Relaxed structures from a DFT study of the etch step *Ga + *AsH2 + HCl(g) → *Ga-Cl + AsH3(g) (HCl turning AsH2 into AsH3; once the site has reacted with 2 HCl) on bare GaAs(110)

They can include metastable forms, forms that only their symmetry keeps from distorting, and reference structures, such as a clean host or a free molecule. Many lattices were held, and may come from another functional. Learned potentials proposed many of the starting structures, and made any amorphous part.

A slab (30 As, 2 Cl, 30 Ga and 2 H atoms), relaxed in r2SCAN+rVV10 with the first 24 atoms held:
64
Lattice="11.9803 0 0 0 11.2952 0 0 0 25" pbc="T T F"
As 1.997 1.584 6
As 5.99 1.583 6.001
As 9.984 1.584 6
As 1.997 7.231 6
As 5.99 7.231 6
As 9.984 7.231 6
Ga 0 0.397 6.671
Ga 3.993 0.396 6.671
Ga 7.987 0.396 6.671
Ga 0 6.044 6.671
Ga 3.993 6.044 6.671
Ga 7.987 6.044 6.671
Ga 1.996 2.787 8.159
Ga 5.99 2.787 8.159
Ga 9.984 2.787 8.159
As 0 4.211 8.239
As 3.993 4.21 8.239
As 7.987 4.21 8.239
Ga 1.997 8.434 8.158
Ga 5.99 8.434 8.159
Ga 9.984 8.434 8.158
As 0 9.858 8.238
As 3.993 9.858 8.238
As 7.987 9.858 8.238
Ga 8.004 0 10.242
As 1.998 1.42 10.225
As 5.987 1.409 10.215
As 9.994 1.416 10.222
Ga 0.003 5.636 10.237
Ga 3.977 5.68 10.22
Ga 7.983 5.656 10.234
As 1.978 7.097 10.233
As 9.991 7.073 10.217
Ga 0.009 11.274 10.248
As 5.988 7.105 10.26
Ga 3.978 11.273 10.261
Ga 5.99 2.922 12.135
As 0 4.176 12.206
As 3.949 4.239 12.203
As 8.026 4.225 12.237
As 7.976 9.853 12.216
Ga 1.994 2.743 12.302
Ga 9.987 2.743 12.288
Ga 2.008 8.433 12.321
Ga 9.983 8.406 12.289
As 3.982 9.885 12.269
As 11.977 9.866 12.264
Ga 5.96 8.428 12.384
Ga 0.023 0.432 13.826
Ga 0.005 6.018 13.758
Ga 3.981 6.057 13.804
Ga 7.985 6.066 13.813
As 5.627 1.595 14.181
Ga 8.632 11.06 14.186
Ga 3.693 11.283 14.253
As 1.956 1.649 14.494
As 10.033 1.649 14.5
As 1.973 7.219 14.476
As 5.982 7.212 14.528
As 10.008 7.221 14.457
H 6.942 1.081 14.74
H 5.411 2.631 15.257
Cl 8.07 10.05 16.009
Cl 3.962 10.088 16.051

A slab (30 As, 3 Cl, 30 Ga and 3 H atoms), relaxed in r2SCAN+rVV10 with the first 24 atoms held:
66
Lattice="11.9803 0 0 0 11.2952 0 0 0 25" pbc="T T F"
As 1.997 1.584 6
As 5.99 1.583 6.001
As 9.984 1.584 6
As 1.997 7.231 6
As 5.99 7.231 6
As 9.984 7.231 6
Ga 0 0.397 6.671
Ga 3.993 0.396 6.671
Ga 7.987 0.396 6.671
Ga 0 6.044 6.671
Ga 3.993 6.044 6.671
Ga 7.987 6.044 6.671
Ga 1.996 2.787 8.159
Ga 5.99 2.787 8.159
Ga 9.984 2.787 8.159
As 0 4.211 8.239
As 3.993 4.21 8.239
As 7.987 4.21 8.239
Ga 1.997 8.434 8.158
Ga 5.99 8.434 8.159
Ga 9.984 8.434 8.158
As 0 9.858 8.238
As 3.993 9.858 8.238
As 7.987 9.858 8.238
Ga 3.967 0 10.244
As 1.988 1.432 10.224
As 5.994 1.4 10.235
As 9.993 1.431 10.23
Ga 11.975 5.621 10.249
Ga 3.99 5.662 10.231
Ga 7.993 5.651 10.246
As 1.979 7.069 10.216
As 9.996 7.067 10.204
Ga 0.001 11.285 10.237
Ga 8.018 11.289 10.248
As 5.992 7.092 10.253
Ga 6.024 2.988 12.093
As 3.951 4.246 12.247
As 4.017 9.832 12.193
As 7.985 9.814 12.192
As 11.975 9.857 12.224
Ga 1.976 2.77 12.286
Ga 9.954 2.771 12.299
As 11.965 4.203 12.257
As 8.042 4.306 12.277
Ga 1.998 8.41 12.284
Ga 9.995 8.368 12.288
Ga 6 8.353 12.409
Ga 11.939 0.407 13.793
Ga 4.026 6.094 13.844
Ga 11.971 6.072 13.811
Ga 3.345 11.041 14.142
Ga 8.034 5.868 14.223
Ga 8.642 11.01 14.155
As 1.922 1.617 14.478
As 9.994 1.631 14.508
As 5.985 2.067 14.489
As 1.998 7.254 14.461
As 10.019 7.294 14.461
As 6.01 7.224 14.555
H 6.26 0.672 14.995
H 4.668 2.303 15.178
H 6.921 2.913 15.341
Cl 8.204 4.547 16.039
Cl 7.927 10.126 15.991
Cl 4.134 10.251 15.985

A slab (30 As, 3 Cl, 30 Ga and 3 H atoms), relaxed in r2SCAN+rVV10 with the first 24 atoms held:
66
Lattice="11.9803 0 0 0 11.2952 0 0 0 25" pbc="T T F"
As 1.997 1.584 6
As 5.99 1.583 6.001
As 9.984 1.584 6
As 1.997 7.231 6
As 5.99 7.231 6
As 9.984 7.231 6
Ga 0 0.397 6.671
Ga 3.993 0.396 6.671
Ga 7.987 0.396 6.671
Ga 0 6.044 6.671
Ga 3.993 6.044 6.671
Ga 7.987 6.044 6.671
Ga 1.996 2.787 8.159
Ga 5.99 2.787 8.159
Ga 9.984 2.787 8.159
As 0 4.211 8.239
As 3.993 4.21 8.239
As 7.987 4.21 8.239
Ga 1.997 8.434 8.158
Ga 5.99 8.434 8.159
Ga 9.984 8.434 8.158
As 0 9.858 8.238
As 3.993 9.858 8.238
As 7.987 9.858 8.238
As 1.997 1.421 10.224
As 5.986 1.406 10.215
As 9.994 1.413 10.22
Ga 0.002 5.638 10.236
Ga 3.979 5.679 10.22
Ga 7.983 5.657 10.235
As 1.978 7.097 10.234
As 9.991 7.074 10.217
Ga 0.01 11.274 10.247
Ga 8.003 11.293 10.243
As 5.988 7.105 10.262
Ga 3.975 11.273 10.26
Ga 5.993 2.919 12.135
As 3.951 4.236 12.203
As 8.024 4.226 12.228
As 11.978 4.178 12.205
As 7.974 9.847 12.216
Ga 1.992 2.745 12.3
Ga 9.982 2.748 12.279
Ga 2.006 8.433 12.321
Ga 9.985 8.402 12.292
As 3.978 9.886 12.268
As 11.975 9.867 12.261
Ga 5.953 8.43 12.385
Ga 0.022 0.431 13.823
Ga 0.001 6.018 13.758
Ga 3.978 6.052 13.804
Ga 7.99 6.007 13.877
As 5.618 1.597 14.183
Ga 8.624 11.064 14.178
Ga 3.687 11.284 14.25
As 10.01 7.224 14.449
As 10.029 1.65 14.491
As 1.951 1.651 14.494
As 1.972 7.216 14.475
As 5.979 7.208 14.516
H 6.926 1.091 14.767
H 5.38 2.638 15.249
Cl 8.07 10.064 16.014
Cl 3.955 10.094 16.054
Cl 8.013 4.389 16.245
H 7.494 5.392 16.86

A slab (30 As, 3 Cl, 30 Ga and 3 H atoms), relaxed in r2SCAN+rVV10 with the first 24 atoms held:
66
Lattice="11.9803 0 0 0 11.2952 0 0 0 25" pbc="T T F"
As 1.997 1.584 6
As 5.99 1.583 6.001
As 9.984 1.584 6
As 1.997 7.231 6
As 5.99 7.231 6
As 9.984 7.231 6
Ga 0 0.397 6.671
Ga 3.993 0.396 6.671
Ga 7.987 0.396 6.671
Ga 0 6.044 6.671
Ga 3.993 6.044 6.671
Ga 7.987 6.044 6.671
Ga 1.996 2.787 8.159
Ga 5.99 2.787 8.159
Ga 9.984 2.787 8.159
As 0 4.211 8.239
As 3.993 4.21 8.239
As 7.987 4.21 8.239
Ga 1.997 8.434 8.158
Ga 5.99 8.434 8.159
Ga 9.984 8.434 8.158
As 0 9.858 8.238
As 3.993 9.858 8.238
As 7.987 9.858 8.238
As 1.996 1.419 10.227
As 5.988 1.405 10.212
As 9.995 1.415 10.221
Ga 0.004 5.637 10.237
Ga 3.977 5.679 10.22
Ga 7.983 5.657 10.233
As 1.979 7.098 10.234
As 9.991 7.073 10.218
Ga 0.008 11.272 10.25
Ga 8.005 11.294 10.242
As 5.988 7.105 10.26
Ga 3.977 11.273 10.261
Ga 5.992 2.914 12.132
As -0.001 4.176 12.207
As 3.95 4.233 12.199
As 8.025 4.222 12.232
As 7.974 9.854 12.217
Ga 1.993 2.742 12.306
Ga 9.987 2.742 12.287
Ga 2.008 8.431 12.326
Ga 9.981 8.404 12.291
As 3.984 9.884 12.271
As 11.976 9.863 12.265
Ga 5.961 8.426 12.385
Ga 0.018 0.429 13.826
Ga 0 6.018 13.757
Ga 3.98 6.047 13.803
Ga 7.982 6.059 13.812
Ga 3.71 0.013 14.235
As 5.626 1.631 14.2
Ga 8.623 11.065 14.186
As 1.951 1.645 14.501
As 10.03 1.65 14.5
As 1.973 7.212 14.476
As 5.979 7.206 14.527
As 10.003 7.219 14.459
H 6.919 1.159 14.836
H 5.328 2.695 15.224
Cl 3.963 10.069 16.041
Cl 8.027 10.059 15.999
H 4.98 0.3 17.338
Cl 5.517 1.326 17.927

A slab (30 As, 3 Cl, 30 Ga and 3 H atoms), relaxed in r2SCAN+rVV10 with the first 24 atoms held:
66
Lattice="11.9803 0 0 0 11.2952 0 0 0 25" pbc="T T F"
As 1.997 1.584 6
As 5.99 1.583 6.001
As 9.984 1.584 6
As 1.997 7.231 6
As 5.99 7.231 6
As 9.984 7.231 6
Ga 0 0.397 6.671
Ga 3.993 0.396 6.671
Ga 7.987 0.396 6.671
Ga 0 6.044 6.671
Ga 3.993 6.044 6.671
Ga 7.987 6.044 6.671
Ga 1.996 2.787 8.159
Ga 5.99 2.787 8.159
Ga 9.984 2.787 8.159
As 0 4.211 8.239
As 3.993 4.21 8.239
As 7.987 4.21 8.239
Ga 1.997 8.434 8.158
Ga 5.99 8.434 8.159
Ga 9.984 8.434 8.158
As 0 9.858 8.238
As 3.993 9.858 8.238
As 7.987 9.858 8.238
As 2.001 1.419 10.227
As 5.986 1.406 10.215
As 9.994 1.406 10.21
Ga 0.003 5.639 10.237
Ga 3.977 5.677 10.221
Ga 7.982 5.664 10.227
As 1.978 7.1 10.236
As 9.993 7.076 10.218
Ga 0.014 11.275 10.248
Ga 7.999 11.29 10.245
As 5.985 7.103 10.26
Ga 3.98 11.267 10.266
Ga 5.997 2.925 12.13
Ga 9.972 2.772 12.236
As 0 4.184 12.212
As 3.954 4.241 12.206
As 8.021 4.244 12.212
As 7.968 9.824 12.209
Ga 1.996 2.752 12.298
Ga 2.011 8.435 12.328
Ga 9.985 8.384 12.307
As 3.991 9.877 12.274
As 11.971 9.868 12.266
Ga 5.956 8.393 12.405
Ga 0.072 0.428 13.828
Ga 0.007 6.026 13.773
Ga 3.99 6.053 13.817
Ga 8.006 5.945 13.953
As 5.628 1.606 14.179
Ga 8.582 11.03 14.18
Ga 3.706 11.285 14.251
As 10.02 1.613 14.413
As 1.976 1.665 14.503
As 1.981 7.219 14.479
As 5.993 7.184 14.547
As 10.013 7.222 14.465
H 6.941 1.102 14.758
H 5.393 2.641 15.251
H 8.996 3.238 15.488
Cl 8.183 4.192 15.999
Cl 8.063 10.075 16.039
Cl 3.975 10.107 16.06

A slab (29 As, 3 Cl and 30 Ga atoms), relaxed in r2SCAN+rVV10 with the first 24 atoms held:
62
Lattice="11.9803 0 0 0 11.2952 0 0 0 25" pbc="T T F"
As 1.997 1.584 6
As 5.99 1.583 6.001
As 9.984 1.584 6
As 1.997 7.231 6
As 5.99 7.231 6
As 9.984 7.231 6
Ga 0 0.397 6.671
Ga 3.993 0.396 6.671
Ga 7.987 0.396 6.671
Ga 0 6.044 6.671
Ga 3.993 6.044 6.671
Ga 7.987 6.044 6.671
Ga 1.996 2.787 8.159
Ga 5.99 2.787 8.159
Ga 9.984 2.787 8.159
As 0 4.211 8.239
As 3.993 4.21 8.239
As 7.987 4.21 8.239
Ga 1.997 8.434 8.158
Ga 5.99 8.434 8.159
Ga 9.984 8.434 8.158
As 0 9.858 8.238
As 3.993 9.858 8.238
As 7.987 9.858 8.238
As 1.985 1.423 10.224
As 5.989 1.388 10.195
As 9.988 1.424 10.224
Ga 11.979 5.649 10.233
Ga 3.994 5.654 10.241
Ga 7.984 5.658 10.236
As 1.991 7.086 10.234
As 9.987 7.089 10.236
Ga 3.966 11.283 10.245
Ga 8.01 11.278 10.248
As 5.988 7.1 10.258
Ga 11.976 11.274 10.253
Ga 5.993 2.891 12.104
As 3.961 4.207 12.249
As 8.015 4.216 12.241
As 11.975 4.206 12.208
As 3.99 9.866 12.225
As 7.978 9.873 12.233
Ga 1.975 2.759 12.29
Ga 9.994 2.761 12.292
Ga 1.991 8.43 12.314
Ga 9.97 8.434 12.319
As 11.973 9.879 12.278
Ga 5.989 8.432 12.373
Ga 11.964 0.448 13.848
Ga 11.968 6.034 13.784
Ga 3.989 6.057 13.819
Ga 7.971 6.059 13.816
Cl 6.019 1.43 13.966
Ga 8.295 0.009 14.161
Ga 3.593 11.247 14.166
As 1.963 1.676 14.491
As 9.99 1.678 14.49
As 1.976 7.227 14.473
As 5.981 7.228 14.524
As 9.983 7.229 14.477
Cl 4.125 10.25 15.996
Cl 7.782 10.286 15.99

A slab (29 As, 3 Cl and 30 Ga atoms), relaxed in r2SCAN+rVV10 with the first 24 atoms held:
62
Lattice="11.9803 0 0 0 11.2952 0 0 0 25" pbc="T T F"
As 1.997 1.584 6
As 5.99 1.583 6.001
As 9.984 1.584 6
As 1.997 7.231 6
As 5.99 7.231 6
As 9.984 7.231 6
Ga 0 0.397 6.671
Ga 3.993 0.396 6.671
Ga 7.987 0.396 6.671
Ga 0 6.044 6.671
Ga 3.993 6.044 6.671
Ga 7.987 6.044 6.671
Ga 1.996 2.787 8.159
Ga 5.99 2.787 8.159
Ga 9.984 2.787 8.159
As 0 4.211 8.239
As 3.993 4.21 8.239
As 7.987 4.21 8.239
Ga 1.997 8.434 8.158
Ga 5.99 8.434 8.159
Ga 9.984 8.434 8.158
As 0 9.858 8.238
As 3.993 9.858 8.238
As 7.987 9.858 8.238
As 1.974 1.428 10.221
As 5.989 1.364 10.215
As 9.998 1.428 10.227
Ga 11.975 5.627 10.249
Ga 3.991 5.67 10.237
Ga 8 5.672 10.231
As 1.98 7.078 10.228
As 10.002 7.087 10.225
Ga 3.939 11.283 10.249
As 5.994 7.106 10.26
Ga 8.038 11.273 10.259
Ga 11.974 11.266 10.254
Ga 6.027 3.159 11.816
As 11.967 4.207 12.246
As 7.984 9.845 12.231
As 4.005 9.85 12.211
Ga 1.965 2.753 12.287
Ga 9.969 2.758 12.297
As 3.942 4.241 12.282
As 8.057 4.306 12.264
Ga 1.992 8.416 12.307
Ga 9.968 8.362 12.346
As 11.963 9.849 12.258
Ga 5.997 8.385 12.418
Ga 11.966 0.426 13.807
Ga 11.948 6.061 13.822
Ga 4.029 6.112 13.875
Ga 3.416 11.123 14.162
Ga 8.584 11.106 14.193
Ga 7.956 5.803 14.257
As 1.948 1.66 14.493
As 10.025 1.67 14.515
As 1.978 7.242 14.473
As 9.967 7.224 14.499
As 6.004 7.257 14.558
Cl 7.863 4.27 15.843
Cl 7.849 10.239 16.007
Cl 4.206 10.32 15.98
